Simulation summary

r2SCAN predicts that Pb on Al's site in Al7BN8 (space group Cm) (an ordered alloy, on the 4b site with 4 N neighbours at a mean 1.90 Å) has a number of unpaired electrons (q = +1) of 0.0, a number of unpaired electrons (q = 0) of 1, a number of unpaired electrons (q = -1) of 0.0 and a μ_Pb in the PAW sphere at defect charge state q = 0 of 0.14 μ_B. r2SCAN gives N on O's site in WO3 (space group P21/c) (on the 4e site with 2 W neighbours at a mean 1.97 Å) a number of unpaired electrons (q = +5) of 0.0, a number of unpaired electrons (q = +4) of 1 and a number of unpaired electrons (q = -1) of 0.0. r2SCAN predicts that the Mn_i defect in zircon-type HfO4Si (remark: a lower state may be missing) has a number of unpaired electrons (q = -2) of 1, a number of unpaired electrons (q = -3) of 0.0, a μ_Mn in the PAW sphere at defect charge state q = +4 of 2.73 μ_B, a μ_Mn in the PAW sphere at defect charge state q = +3 of 3.60 μ_B, a μ_Mn in the PAW sphere at defect charge state q = +2 of 4.36 μ_B and a μ_Mn in the PAW sphere at defect charge state q = +1 of 3.76 μ_B. r2SCAN predicts that interstitial Ni in alpha-quartz GeO2 (space group P3121) (remark: a lower state may be missing) has a number of unpaired electrons (q = +3) of 1, a number of unpaired electrons (q = +2) of 2, a number of unpaired electrons (q = +1) of 1, a number of unpaired electrons (q = 0) of 0.0, a number of unpaired electrons (q = -1) of 1 and a μ_Ni in the PAW sphere at defect charge state q = +3 of 1.02 μ_B. r2SCAN predicts that the Ta_Zn defect in ordered ZnSe0.25S0.75 (space group P-43m, cubic) (alloy with ordered site occupancies) (remark: the spin is unsure) has a number of unpaired electrons (q = +3) of 0.0, a number of unpaired electrons (q = +2) of 1, a number of unpaired electrons (q = +1) of 2, a number of unpaired electrons (q = 0) of 3, a number of unpaired electrons (q = -1) of 2 and a μ_Ta in the PAW sphere at defect charge state q = +2 of 0.66 μ_B. r2SCAN gives vanadium replacing zinc in sphalerite (SZn) a number of unpaired electrons (q = +1) of 2, a number of unpaired electrons (q = 0) of 3, a μ_V in the PAW sphere at defect charge state q = +1 of 1.87 μ_B and a μ_V in the PAW sphere at defect charge state q = 0 of 2.49 μ_B. r2SCAN+rVV10 gives the Ti_i defect in ordered Ga0.5Al0.5Sb (space group P-4m2, tetragonal) (alloy with ordered site occupancies) (remark: the spin is unsure; a lower state may be missing) a number of unpaired electrons (q = +2) of 2, a number of unpaired electrons (q = +1) of 3, a μ_Ti in the PAW sphere at defect charge state q = +2 of 1.45 μ_B and a μ_Ti in the PAW sphere at defect charge state q = +1 of 1.77 μ_B. r2SCAN predicts that the Re_Pb defect in O3PbZr (space group Pbam, orthorhombic) (Wyckoff letter h, multiplicity 4, 8-fold coordinated by O, mean bond length 2.73 Å) (remark: the spin is unsure) has a number of unpaired electrons (q = +5) of 0.0, a number of unpaired electrons (q = +4) of 1, a number of unpaired electrons (q = +3) of 2, a number of unpaired electrons (q = +2) of 3, a number of unpaired electrons (q = 0) of 3 and a number of unpaired electrons (q = -1) of 2. r2SCAN gives Pb on In's site in InAlP2 (space group P-4m2) a number of unpaired electrons (q = +1) of 0.0, a number of unpaired electrons (q = 0) of 1, a number of unpaired electrons (q = -1) of 0.0 and a μ_Pb in the PAW sphere at defect charge state q = 0 of 0.11 μ_B. r2SCAN predicts that the As_O defect in ordered inverse spinel O4SnZn2 (space group P4_122, tetragonal) (site 8d, coordination Zn ×3, Sn ×1, d_avg = 2.04 Å) (remark: a lower state may be missing; the spin is unsure) has a number of unpaired electrons (q = +5) of 0.0, a number of unpaired electrons (q = 0) of 1, a number of unpaired electrons (q = -1) of 0.0 and a μ_As in the PAW sphere at defect charge state q = 0 of 0.34 μ_B. r2SCAN predicts that the Ag_Mg defect in normal spinel Al2MgO4 (remark: the spin is unsure) has a number of unpaired electrons (q = +2) of 3, a number of unpaired electrons (q = 0) of 1, a number of unpaired electrons (q = -1) of 0.0, a μ_Ag in the PAW sphere at defect charge state q = +2 of 0.76 μ_B and a μ_Ag in the PAW sphere at defect charge state q = 0 of 0.45 μ_B. r2SCAN gives the Cu_Al defect in ordered In0.25Al0.75P (space group P-43m, cubic) (alloy with ordered site occupancies) (remark: the spin is unsure) a number of unpaired electrons (q = 0) of 2, a number of unpaired electrons (q = -1) of 1, a number of unpaired electrons (q = -2) of 0.0 and a μ_Cu in the PAW sphere at defect charge state q = 0 of 0.39 μ_B. r2SCAN gives the C_Al defect in rhombohedral AlF3 (remark: the spin is unsure) a number of unpaired electrons (q = -4) of 1. r2SCAN predicts that interstitial Au in 3C-SiC (space group F-43m) (remark: the spin is unsure; a lower state may be missing; the guest may have taken a host atom's site) has a number of unpaired electrons (q = +2) of 1 and a μ_Au in the PAW sphere at defect charge state q = +2 of 0.13 μ_B. r2SCAN+rVV10 gives the W_i defect in rhombohedral Sb2Te3 (remark: the spin is unsure; a lower state may be missing) a number of unpaired electrons (q = 0) of 0.0. r2SCAN gives the Sr_Zr defect in ordered Hf0.5Zr0.5O2 (space group P-1, triclinic) (alloy with ordered site occupancies) a number of unpaired electrons (q = 0) of 0.0, a number of unpaired electrons (q = -1) of 1 and a number of unpaired electrons (q = -2) of 0.0. r2SCAN predicts that the Co_i defect in LiNbO3-type LiO3Ta (remark: a lower state may be missing) has a number of unpaired electrons (q = +4) of 1, a number of unpaired electrons (q = +3) of 0.0, a number of unpaired electrons (q = +2) of 3, a number of unpaired electrons (q = +1) of 2, a μ_Co in the PAW sphere at defect charge state q = +4 of 0.87 μ_B and a μ_Co in the PAW sphere at defect charge state q = +2 of 2.60 μ_B. r2SCAN gives Re on Li's site in ferroelectric LiNbO3 (space group R3c) (remark: the spin is unsure) a number of unpaired electrons (q = +6) of 0.0, a number of unpaired electrons (q = +5) of 1, a number of unpaired electrons (q = +4) of 2, a number of unpaired electrons (q = +3) of 3, a number of unpaired electrons (q = +2) of 2 and a number of unpaired electrons (q = 0) of 0.0. r2SCAN gives the Ca_Al defect in cubic AlP a number of unpaired electrons (q = +1) of 0.0, a number of unpaired electrons (q = 0) of 1 and a number of unpaired electrons (q = -1) of 0.0. r2SCAN+rVV10 gives the Au_In defect in InSb-I (remark: the spin is unsure) a number of unpaired electrons (q = -1) of 1, a number of unpaired electrons (q = -2) of 0.0 and a μ_Au in the PAW sphere at defect charge state q = -1 of 0.08 μ_B. r2SCAN predicts that the As_i defect in alpha-CaF2 (remark: a lower state may be missing; the spin is unsure; the guest may have taken a host atom's site) has a number of unpaired electrons (q = -3) of 0.0. r2SCAN+rVV10 gives the Ti_i defect in 2H-MoTe2 (remark: the spin is unsure; a lower state may be missing) a number of unpaired electrons (q = +2) of 2, a number of unpaired electrons (q = 0) of 0.0, a number of unpaired electrons (q = -1) of 1, a number of unpaired electrons (q = -2) of 0.0, a μ_Ti in the PAW sphere at defect charge state q = +2 of 1.50 μ_B and a μ_Ti in the PAW sphere at defect charge state q = -1 of 0.14 μ_B. r2SCAN gives Si on N's site in wurtzite GaN (space group P63mc) (remark: the spin is unsure) a number of unpaired electrons (q = +3) of 0.0. r2SCAN+rVV10 gives the Re_Cd defect in ordered Mg0.75Cd0.25Te (space group P-43m, cubic) (alloy with ordered site occupancies) (remark: the spin is unsure) a number of unpaired electrons (q = +3) of 2 and a number of unpaired electrons (q = -1) of 4. r2SCAN gives the Li_Al defect in luzonite Ga0.75Al0.25As (alloy with ordered site occupancies) a number of unpaired electrons (q = -1) of 1 and a number of unpaired electrons (q = -2) of 0.0. r2SCAN predicts that the Mo_i defect in ordered Ga0.875Al0.125As (space group F-43m, cubic) (alloy with ordered site occupancies) (remark: the spin is unsure; a lower state may be missing) has a number of unpaired electrons (q = +2) of 2, a number of unpaired electrons (q = +1) of 1, a number of unpaired electrons (q = 0) of 0.0, a μ_Mo in the PAW sphere at defect charge state q = +2 of 1.42 μ_B and a μ_Mo in the PAW sphere at defect charge state q = +1 of 0.70 μ_B. r2SCAN gives the Rh_Pb defect in macedonite (O3PbTi) (remark: the spin is unsure) a number of unpaired electrons (q = 0) of 1, a number of unpaired electrons (q = -1) of 0.0 and a μ_Rh in the PAW sphere at defect charge state q = 0 of 0.75 μ_B. r2SCAN+rVV10 gives the Ce_Sn defect in α-OSn (space group P4/nmm, tetragonal) a number of unpaired electrons (q = +1) of 1 and a μ_Ce in the PAW sphere at defect charge state q = +1 of 0.96 μ_B. r2SCAN gives the Li_Al defect in ordered Ga0.125Al0.875N (space group Cm, monoclinic) (atomically ordered alloy, substitution at the 2a Wyckoff site, 4 neighbouring N atoms, average site–N distance 1.90 Å) (remark: a lower state may be missing) a number of unpaired electrons (q = -1) of 1 and a number of unpaired electrons (q = -2) of 0.0. r2SCAN+rVV10 predicts that the Ir_Mo defect in rhombohedral MoS2 (remark: the spin is unsure) has a number of unpaired electrons (q = +1) of 0.0, a number of unpaired electrons (q = 0) of 1 and a μ_Ir in the PAW sphere at defect charge state q = 0 of 0.17 μ_B. r2SCAN predicts that the S_O defect in alpha-Al2O3 has a number of unpaired electrons (q = +5) of 1 and a μ_S in the PAW sphere at defect charge state q = +5 of 0.41 μ_B. r2SCAN predicts that the C_i defect in ordered Mg0.125Zn0.875Se (space group F-43m, cubic) (alloy with ordered site occupancies) (remark: the spin is unsure; a lower state may be missing) has a number of unpaired electrons (q = +2) of 0.0, a number of unpaired electrons (q = +1) of 1, a number of unpaired electrons (q = 0) of 2, a number of unpaired electrons (q = -1) of 1, a μ_C in the PAW sphere at defect charge state q = +1 of 0.16 μ_B and a μ_C in the PAW sphere at defect charge state q = 0 of 0.60 μ_B.